Relaxed structures from a DFT study of Pb on Si's site at the perfect 60° dislocation in Si (Fd-3m)

They can include metastable forms and reference structures, such as a clean host or a free molecule. Learned potentials proposed many of the starting structures, and made any amorphous part.

The defect in the dipole's cell (PbSi575, charge +2), relaxed in r2SCAN:
576
Lattice="18.2425 -18.9558 -1.0481 21.6862 18.9558 0.6063 0 0 15.3992" pbc="T T T"
Si 23.814 -0.4 -0.176
Si 25.939 0.48 -0.166
Si 17.623 -2.76 -0.065
Si 19.822 -16.199 0.009
Si 22.106 -15.403 0.021
Si 20.045 -6.725 0.048
Si 22.256 -5.928 0.048
Si 15.47 -3.596 0.001
Si 22.077 -3.562 -0.025
Si 24.278 -2.743 0
Si 15.475 -15.431 0.059
Si 15.632 -13.08 0.132
Si 22.272 -13.034 0.07
Si 17.838 -12.252 0.085
Si 24.546 -12.273 0.111
Si 17.887 -9.891 0.104
Si 24.592 -9.878 0.108
Si 20.098 -9.089 0.08
Si 13.498 -6.831 0.141
Si 26.84 -6.655 0.123
Si 15.641 -5.949 0.081
Si 11.298 -3.174 0.137
Si 13.538 -9.149 0.17
Si 26.849 -9.08 0.168
Si 29.092 -5.764 0.184
Si 29.083 -3.303 0.175
Si 11.338 -9.879 0.342
Si 10.892 -0.926 0.327
Si 31.543 -2.631 0.35
Si 32.235 -0.324 0.447
Si 9.128 -6.137 0.478
Si 38.804 -0.423 0.515
Si 34.508 0.399 0.516
Si 6.913 -6.782 0.606
Si 9.145 -3.854 0.592
Si 34.942 2.734 0.725
Si 4.997 -2.743 0.757
Si 30.791 3.846 0.889
Si 33.022 6.773 0.875
Si 5.437 -0.408 0.968
Si 7.71 0.313 1.037
Si 1.15 0.412 0.973
Si 30.807 6.13 1.003
Si 8.399 2.621 1.133
Si 28.596 9.87 1.139
Si 29.05 0.91 1.151
Si 28.639 3.158 1.341
Si 10.841 3.288 1.342
Si 10.841 5.739 1.298
Si 26.438 6.82 1.341
Si 13.094 9.038 1.327
Si 26.397 9.138 1.312
Si 17.675 5.911 1.437
Si 24.29 5.949 1.407
Si 13.098 6.62 1.367
Si 19.887 6.708 1.437
Si 19.836 9.072 1.405
Si 15.346 9.855 1.378
Si 22.046 9.88 1.379
Si 22.097 12.24 1.398
Si 15.394 12.251 1.375
Si 17.67 13.017 1.415
Si 24.303 13.069 1.35
Si 24.466 15.42 1.423
Si 15.621 2.724 1.497
Si 17.83 3.546 1.519
Si 24.453 3.601 1.492
Si 17.864 15.385 1.478
Si 20.139 16.188 1.482
Si 22.306 2.749 1.551
Si 13.973 -0.453 1.671
Si 20.532 -0.411 1.73
Si 16.114 0.389 1.662
Si 22.71 0.406 1.739
Si 27.183 -0.29 1.759
Si 18.752 -15.4 1.942
Si 18.74 -3.569 1.88
Si 25.536 -3.5 1.943
Si 14.371 -2.803 1.917
Si 20.923 -2.76 1.875
Si 16.515 -16.236 1.966
Si 18.926 -13.039 2.001
Si 21.165 -12.24 1.995
Si 21.218 -9.871 2.005
Si 16.793 -9.098 2.033
Si 23.456 -9.083 2.022
Si 16.735 -6.744 2.008
Si 23.417 -6.702 1.984
Si 18.921 -5.93 1.964
Si 25.652 -5.886 2.023
Si 12.359 -3.906 2.044
Si 27.781 -2.608 2.022
Si 14.571 -12.261 2.063
Si 14.609 -9.924 2.093
Si 27.974 -9.924 2.112
Si 30.228 -6.622 2.135
Si 12.435 -6.187 2.117
Si 32.519 -5.883 2.244
Si 10.235 -9.159 2.303
Si 32.642 -3.495 2.283
Si 34.993 -2.763 2.347
Si 31.171 0.709 2.267
Si 10.229 -6.861 2.366
Si 35.503 -0.43 2.438
Si 8.13 -2.946 2.548
Si 37.77 0.381 2.453
Si 5.866 -5.961 2.552
Si 5.945 -3.637 2.653
Si 33.949 3.617 2.664
Si 10.847 -0.894 2.772
Si 31.746 2.936 2.758
Si 34.051 5.946 2.774
Si 2.195 -0.396 2.899
Si 4.48 0.407 2.936
Si 8.57 -0.664 2.958
Si 4.954 2.744 2.995
Si 29.715 6.832 2.975
Si 29.696 9.133 3.038
Si 7.299 3.466 3.059
Si 7.42 5.857 3.093
Si 27.55 6.049 3.248
Si 9.709 6.597 3.198
Si 11.964 9.898 3.221
Si 25.308 9.936 3.229
Si 12.148 2.624 3.322
Si 14.288 5.869 3.312
Si 16.521 6.688 3.35
Si 23.185 6.738 3.326
Si 16.483 9.069 3.313
Si 23.133 9.09 3.299
Si 18.722 9.856 3.33
Si 18.776 12.225 3.339
Si 25.346 12.262 3.263
Si 21.016 13.028 3.333
Si 25.558 2.801 3.425
Si 14.397 3.489 3.388
Si 27.649 3.725 3.372
Si 21.004 5.917 3.369
Si 21.205 15.389 3.397
Si 23.445 16.221 3.376
Si 12.691 0.308 3.502
Si 18.988 2.748 3.466
Si 21.173 3.558 3.454
Si 17.216 -0.423 3.628
Si 19.38 0.401 3.624
Si 23.924 -0.39 3.683
Si 26.093 0.492 3.685
Si 15.474 -3.602 3.846
Si 22.1 -3.555 3.813
Si 17.622 -2.767 3.791
Si 24.318 -2.74 3.836
Si 19.819 -16.196 3.858
Si 15.459 -15.432 3.895
Si 22.101 -15.395 3.869
Si 22.27 -13.029 3.919
Si 17.836 -12.253 3.932
Si 20.1 -9.087 3.927
Si 20.048 -6.721 3.894
Si 15.639 -5.956 3.936
Si 22.262 -5.924 3.895
Si 11.22 -2.993 3.851
Si 15.626 -13.077 3.97
Si 24.544 -12.267 3.958
Si 17.887 -9.891 3.952
Si 24.592 -9.875 3.955
Si 13.541 -9.182 4.049
Si 26.849 -9.078 4.016
Si 13.51 -6.872 4.046
Si 26.838 -6.653 3.969
Si 29.09 -5.765 4.032
Si 29.078 -3.315 3.977
Si 11.335 -9.904 4.197
Si 31.507 -2.642 4.19
Si 32.06 -0.306 4.208
Si 9.137 -6.092 4.316
Si 34.403 0.407 4.325
Si 6.923 -6.755 4.448
Si 9.137 -3.795 4.418
Si 38.808 -0.428 4.366
Si 5.026 -2.745 4.623
Si 34.917 2.733 4.558
Si 33.011 6.745 4.733
Si 1.134 0.418 4.815
Si 30.797 3.786 4.763
Si 5.541 -0.42 4.857
Si 30.797 6.083 4.865
Si 7.882 0.293 4.974
Si 8.434 2.628 4.993
Si 28.599 9.894 4.984
Si 26.426 6.86 5.135
Si 26.394 9.17 5.132
Si 10.857 3.298 5.2
Si 10.848 5.747 5.151
Si 24.292 5.953 5.243
Si 13.099 6.634 5.212
Si 13.089 9.059 5.166
Si 15.345 9.859 5.228
Si 22.048 9.879 5.232
Si 15.392 12.252 5.226
Si 24.311 13.064 5.211
Si 15.611 2.72 5.344
Si 28.716 2.98 5.329
Si 24.444 3.602 5.328
Si 17.673 5.907 5.289
Si 19.886 6.704 5.29
Si 19.837 9.07 5.256
Si 22.1 12.24 5.25
Si 17.667 13.015 5.264
Si 17.84 15.382 5.314
Si 24.488 15.419 5.285
Si 20.123 16.185 5.323
Si 22.299 2.754 5.39
Si 17.827 3.539 5.37
Si 13.841 -0.501 5.495
Si 16.01 0.374 5.498
Si 22.708 0.409 5.548
Si 20.543 -0.413 5.555
Si 18.746 -3.573 5.725
Si 20.927 -2.762 5.709
Si 27.242 -0.317 5.676
Si 16.501 -16.232 5.808
Si 18.744 -15.403 5.791
Si 21.163 -12.243 5.846
Si 23.414 -6.707 5.834
Si 18.929 -5.931 5.814
Si 12.286 -3.738 5.808
Si 25.532 -3.51 5.792
Si 14.373 -2.808 5.758
Si 27.783 -2.641 5.835
Si 18.922 -13.041 5.85
Si 14.589 -12.274 5.918
Si 21.215 -9.873 5.855
Si 16.799 -9.096 5.883
Si 23.455 -9.088 5.872
Si 16.744 -6.741 5.858
Si 12.387 -6.061 5.933
Si 25.649 -5.893 5.873
Si 14.626 -9.948 5.953
Si 27.975 -9.919 5.96
Si 30.228 -6.615 5.987
Si 10.239 -9.141 6.143
Si 32.518 -5.872 6.092
Si 32.641 -3.48 6.127
Si 10.22 -6.84 6.206
Si 34.992 -2.757 6.189
Si 35.464 -0.419 6.247
Si 31.368 0.653 6.222
Si 37.75 0.385 6.283
Si 5.883 -5.957 6.408
Si 8.191 -2.946 6.423
Si 29.09 0.88 6.408
Si 5.989 -3.628 6.519
Si 33.992 3.625 6.527
Si 31.806 2.937 6.631
Si 34.068 5.951 6.629
Si 2.176 -0.392 6.726
Si 4.442 0.418 6.743
Si 4.953 2.75 6.835
Si 29.707 6.853 6.814
Si 8.771 -0.722 6.915
Si 7.299 3.481 6.899
Si 7.419 5.867 6.938
Si 29.7 9.151 6.878
Si 9.708 6.604 7.046
Si 27.577 3.895 7.136
Si 27.502 6.176 7.064
Si 11.964 9.902 7.071
Si 25.326 9.911 7.089
Si 25.364 12.248 7.119
Si 12.151 2.593 7.18
Si 14.394 3.478 7.237
Si 14.285 5.861 7.155
Si 21.014 5.915 7.22
Si 16.517 6.684 7.198
Si 23.199 6.732 7.177
Si 16.481 9.064 7.16
Si 23.141 9.086 7.151
Si 18.719 9.853 7.177
Si 18.773 12.222 7.186
Si 21.011 13.026 7.18
Si 21.2 15.386 7.233
Si 23.432 16.225 7.211
Si 18.995 2.747 7.316
Si 25.549 2.816 7.252
Si 21.182 3.554 7.306
Si 17.218 -0.419 7.444
Si 12.753 0.282 7.423
Si 23.809 -0.4 7.513
Si 19.396 0.399 7.454
Si 25.937 0.477 7.48
Si 17.623 -2.761 7.634
Si 19.822 -16.199 7.705
Si 22.106 -15.403 7.719
Si 20.046 -6.725 7.747
Si 22.257 -5.929 7.746
Si 15.471 -3.596 7.701
Si 22.077 -3.563 7.652
Si 24.278 -2.743 7.664
Si 15.474 -15.432 7.758
Si 15.632 -13.08 7.831
Si 22.272 -13.034 7.769
Si 17.838 -12.252 7.784
Si 24.546 -12.273 7.81
Si 17.887 -9.891 7.803
Si 24.593 -9.878 7.807
Si 20.099 -9.089 7.778
Si 13.498 -6.831 7.841
Si 26.84 -6.654 7.818
Si 15.642 -5.949 7.781
Si 29.081 -3.302 7.797
Si 11.298 -3.174 7.839
Si 13.539 -9.149 7.87
Si 26.85 -9.08 7.867
Si 29.091 -5.763 7.889
Si 11.339 -9.878 8.041
Si 10.892 -0.926 8.028
Si 31.541 -2.63 8.054
Si 32.231 -0.322 8.144
Si 9.128 -6.138 8.178
Si 38.806 -0.422 8.205
Si 34.506 0.399 8.214
Si 6.913 -6.782 8.306
Si 9.145 -3.854 8.293
Si 34.941 2.734 8.424
Si 4.997 -2.743 8.456
Si 30.792 3.849 8.587
Si 33.022 6.774 8.574
Si 5.437 -0.408 8.667
Si 7.71 0.313 8.736
Si 1.151 0.413 8.668
Si 30.807 6.132 8.702
Si 8.4 2.62 8.831
Si 28.596 9.87 8.839
Si 29.042 0.914 8.855
Si 28.642 3.162 9.042
Si 10.842 3.288 9.04
Si 10.841 5.739 8.994
Si 26.439 6.819 9.041
Si 13.095 9.037 9.003
Si 26.397 9.137 9.012
Si 24.304 13.069 9.049
Si 17.676 5.911 9.135
Si 24.294 5.94 9.104
Si 13.098 6.619 9.054
Si 19.888 6.707 9.136
Si 19.836 9.072 9.103
Si 15.346 9.855 9.073
Si 22.047 9.878 9.078
Si 22.098 12.238 9.096
Si 15.394 12.252 9.071
Si 17.671 13.017 9.11
Si 17.866 15.385 9.147
Si 24.466 15.42 9.121
Si 15.622 2.724 9.196
Si 22.308 2.748 9.248
Si 17.832 3.545 9.218
Si 24.46 3.588 9.184
Si 20.141 16.188 9.165
Si 13.975 -0.453 9.371
Si 20.534 -0.413 9.426
Si 27.135 -0.239 9.418
Si 16.116 0.388 9.362
Si 22.711 0.406 9.434
Si 27.659 -2.539 9.524
Si 18.755 -15.399 9.64
Si 18.749 -3.568 9.576
Si 25.487 -3.505 9.612
Si 14.374 -2.803 9.618
Si 20.934 -2.761 9.566
Si 16.52 -16.235 9.662
Si 18.927 -13.038 9.699
Si 21.166 -12.24 9.694
Si 21.217 -9.872 9.703
Si 16.795 -9.098 9.732
Si 23.455 -9.086 9.721
Si 16.737 -6.743 9.708
Si 23.418 -6.705 9.684
Si 18.923 -5.929 9.664
Si 25.653 -5.891 9.719
Si 12.36 -3.906 9.745
Si 14.572 -12.261 9.762
Si 14.61 -9.924 9.792
Si 27.974 -9.931 9.808
Si 30.244 -6.668 9.816
Si 12.436 -6.187 9.817
Si 32.526 -5.887 9.946
Si 10.236 -9.159 10.003
Si 32.705 -3.498 9.956
Si 35.035 -2.766 10.026
Si 31.172 0.707 9.969
Si 10.229 -6.861 10.066
Si 35.518 -0.428 10.13
Si 37.781 0.382 10.147
Si 8.128 -2.946 10.249
Si 5.865 -5.961 10.252
Si 5.943 -3.636 10.354
Si 33.949 3.617 10.364
Si 10.847 -0.893 10.473
Si 31.744 2.938 10.457
Si 34.051 5.946 10.473
Si 2.193 -0.396 10.596
Si 4.479 0.406 10.634
Si 8.57 -0.664 10.658
Si 4.952 2.742 10.693
Si 29.715 6.832 10.676
Si 29.696 9.133 10.738
Si 7.298 3.464 10.758
Si 7.418 5.853 10.792
Si 27.549 6.049 10.949
Si 9.708 6.592 10.896
Si 11.975 9.869 10.904
Si 25.308 9.936 10.928
Si 12.148 2.625 11.021
Si 14.287 5.872 11.006
Si 16.521 6.688 11.047
Si 23.189 6.731 11.025
Si 16.483 9.068 11.009
Si 23.135 9.085 10.999
Si 18.721 9.856 11.027
Si 18.777 12.225 11.035
Si 25.345 12.262 10.962
Si 21.016 13.028 11.03
Si 25.558 2.799 11.13
Si 14.397 3.491 11.085
Si 27.65 3.724 11.073
Si 21.005 5.916 11.069
Si 21.2 15.39 11.088
Si 23.441 16.221 11.071
Si 12.692 0.308 11.201
Si 18.991 2.747 11.166
Si 21.177 3.557 11.153
Si 17.219 -0.422 11.329
Si 19.385 0.4 11.324
Si 23.913 -0.389 11.383
Si 26.079 0.489 11.389
Si 15.481 -3.601 11.545
Si 22.101 -3.555 11.514
Si 17.63 -2.766 11.49
Si 24.315 -2.736 11.536
Si 19.818 -16.199 11.558
Si 15.475 -15.42 11.594
Si 22.098 -15.4 11.568
Si 22.265 -13.036 11.618
Si 17.842 -12.248 11.632
Si 20.102 -9.085 11.627
Si 20.05 -6.719 11.594
Si 15.641 -5.955 11.636
Si 22.264 -5.923 11.595
Si 11.22 -2.993 11.551
Si 15.633 -13.069 11.67
Si 24.537 -12.28 11.657
Si 17.89 -9.888 11.652
Si 24.58 -9.894 11.655
Si 13.543 -9.182 11.748
Si 26.833 -9.109 11.716
Si 13.511 -6.872 11.746
Si 26.82 -6.697 11.67
Si 29.096 -5.951 11.737
Pb 29.129 -3.257 11.656
Si 11.336 -9.903 11.897
Si 31.753 -2.579 11.904
Si 32.137 -0.249 11.909
Si 9.137 -6.092 12.016
Si 34.454 0.439 12.026
Si 6.923 -6.755 12.148
Si 9.137 -3.795 12.117
Si 38.81 -0.429 12.065
Si 5.021 -2.744 12.323
Si 34.939 2.756 12.258
Si 33.012 6.745 12.433
Si 1.135 0.416 12.514
Si 30.797 3.787 12.464
Si 5.537 -0.42 12.557
Si 30.798 6.084 12.565
Si 7.88 0.293 12.674
Si 8.433 2.627 12.693
Si 28.599 9.894 12.683
Si 10.847 5.746 12.85
Si 26.426 6.86 12.836
Si 26.393 9.17 12.832
Si 10.857 3.298 12.9
Si 24.293 5.949 12.946
Si 13.1 6.629 12.911
Si 13.092 9.051 12.865
Si 15.347 9.853 12.927
Si 22.047 9.879 12.93
Si 15.401 12.246 12.924
Si 22.099 12.24 12.949
Si 24.309 13.065 12.91
Si 15.611 2.724 13.044
Si 28.716 2.979 13.03
Si 24.447 3.596 13.037
Si 17.672 5.907 12.988
Si 19.886 6.705 12.989
Si 19.836 9.071 12.955
Si 17.673 13.013 12.963
Si 17.852 15.379 13.013
Si 24.48 15.42 12.985
Si 20.129 16.184 13.022
Si 22.3 2.754 13.092
Si 17.827 3.539 13.069
Si 13.842 -0.5 13.195
Si 16.011 0.376 13.197
Si 20.546 -0.413 13.26
Si 22.711 0.411 13.255
Si 18.752 -3.571 13.429
Si 20.936 -2.761 13.417
Si 27.209 -0.285 13.415
Si 16.506 -16.231 13.509
Si 18.747 -15.403 13.492
Si 21.163 -12.244 13.546
Si 23.414 -6.709 13.535
Si 18.93 -5.93 13.514
Si 12.287 -3.738 13.506
Si 25.491 -3.515 13.52
Si 14.376 -2.807 13.456
Si 18.923 -13.041 13.551
Si 14.59 -12.273 13.618
Si 21.214 -9.874 13.555
Si 16.8 -9.095 13.583
Si 23.453 -9.09 13.572
Si 16.745 -6.74 13.558
Si 12.387 -6.061 13.632
Si 25.65 -5.899 13.575
Si 14.627 -9.947 13.653
Si 27.974 -9.927 13.664
Si 30.243 -6.663 13.707
Si 27.67 -2.578 13.721
Si 10.239 -9.141 13.842
Si 32.527 -5.88 13.789
Si 10.221 -6.84 13.905
Si 32.709 -3.487 13.861
Si 35.033 -2.76 13.908
Si 31.376 0.654 13.924
Si 35.479 -0.416 13.954
Si 37.76 0.385 13.987
Si 5.882 -5.956 14.107
Si 8.189 -2.946 14.123
Si 29.093 0.877 14.103
Si 5.987 -3.627 14.217
Si 33.994 3.627 14.228
Si 31.806 2.938 14.332
Si 34.069 5.952 14.329
Si 2.173 -0.392 14.428
Si 4.439 0.417 14.445
Si 4.95 2.748 14.535
Si 29.707 6.853 14.515
Si 8.77 -0.721 14.615
Si 7.297 3.479 14.599
Si 7.416 5.863 14.638
Si 29.7 9.151 14.578
Si 9.707 6.598 14.747
Si 27.574 3.893 14.837
Si 27.502 6.175 14.764
Si 23.14 9.087 14.849
Si 11.974 9.873 14.787
Si 25.325 9.912 14.789
Si 25.363 12.249 14.818
Si 12.15 2.594 14.88
Si 14.393 3.481 14.938
Si 14.283 5.865 14.86
Si 21.012 5.916 14.92
Si 16.517 6.684 14.899
Si 23.197 6.734 14.876
Si 16.481 9.064 14.861
Si 18.718 9.854 14.878
Si 18.774 12.222 14.888
Si 21.011 13.027 14.881
Si 21.193 15.387 14.94
Si 23.427 16.225 14.915
Si 18.994 2.747 15.016
Si 25.546 2.818 14.976
Si 21.181 3.555 15.007
Si 17.218 -0.418 15.145
Si 12.753 0.283 15.123
Si 19.396 0.399 15.156
